According to r2SCAN+rVV10, a free-standing (011) film of 8 cation layers cut from monoclinic (P21/c) Hf0.5Zr0.5O2 (Hf and Zr in alternate planes, bare) (remark: not checked against measurements) has a γ$_{surf}$ (mean of both faces) of 1.89 J/m^2, an E − E(bulk monoclinic P21/c) of 553.8 meV per cation and a magnitude of the vacuum-level step across the film of 0.00 eV.
According to LDA on r2SCAN+rVV10 geometries, a free-standing ZrO$_{2}$ slab (parent phase: monoclinic P21/c, orientation: (010), cation layers: 3) (zero adsorbate coverage) (remark: not checked against measurements; it may have no barrier to the lower form; only metastable) has a γ$_{surf}$ (mean of both faces) of 2.19 J/m^2, an E − E(bulk monoclinic P21/c) of 1221.3 meV per cation and a magnitude of the vacuum-level step across the film of 0.00 eV.
According to one-shot HSE06 on r2SCAN+rVV10 orbitals and geometries, a free-standing (110) slab of polar orthorhombic (Pca21) HfO$_{2}$ with 8 cation layers (c as the polar axis, uptake of 3 HCl per surface in a 36 Å² cell) (remark: not checked against measurements) has a γ$_{surf}$ (mean of both faces, relative to the crystal and free HCl at 0 K) of -0.18 J/m^2, a formation energy relative to monoclinic P21/c bulk and gas-phase HCl at 0 K of 19.2 meV per cation, an energy of the uncleaved crystal above the bulk monoclinic phase (space group P21/c) of 71.9 meV per cation and an adsorption energy per HCl relative to the bare film (negative if favorable) of -1.410 eV.